First-principles data

## antipolar orthorhombic (Pbca) HfO2 with Gd on 6.25% of the cation sites and compensating vacancies on 1.56% of the O sites, clamped to the polar phase's (111) plane at +3% biaxial strain, in its own lowest orientation, one quasi-random Hf30Gd2O63 cell
DFT-LDA results
remark: not checked against measurements
total energy difference with respect to the Pca2_1 ferroelectric film: -5.9 meV per formula unit

## indium-doped ZrO2 in the polar Pca2_1 phase, In on 6.25% of cation sites with compensating V_O on 1.56% of O sites, 0% biaxial strain relative to the polar phase's (001) plane, lowest-energy orientation for this phase, one Zr30In2O63 SQS cell
HSE06 on r2SCAN+rVV10 geometries results
remark: not checked against measurements
total energy difference with respect to the Pca2_1 ferroelectric film: 0.0 meV per formula unit

## gadolinium-doped Hf0.5Zr0.5O2 in the polar Pca2_1 phase, Gd on 12.5% of cation sites with compensating V_O on 3.12% of O sites, +2% biaxial strain relative to the polar phase's (001) plane, lowest-energy orientation for this phase, one Hf14Zr14Gd4O62 SQS cell
HSE06 on r2SCAN+rVV10 geometries results
remark: not checked against measurements
total energy difference with respect to the Pca2_1 ferroelectric film: -14.1 meV per formula unit

## O-deficient, Ba-doped monoclinic Hf0.5Zr0.5O2 (P21/c), 3.12% of cation sites holding Ba and 1.56% of O sites empty for charge neutrality, -1% biaxial strain relative to the polar phase's (001) plane, lowest-energy orientation for this phase, one Zr16Hf15BaO63 SQS cell
HSE06 on r2SCAN+rVV10 geometries results
remark: not checked against measurements
total energy difference with respect to the Pca2_1 ferroelectric film: -37.0 meV per formula unit